DFT results

Within r²SCAN, intermetallic Y$_{5}$AuGa$_{2}$ (space group I4/mcm, #140) is found to have a V/N of 25.8 Å³ per atom.
intermetallic Sc$_{3}$Pd (space group Cmcm, #63) was studied in r²SCAN, where its V/N equals 21.9 Å³ per atom.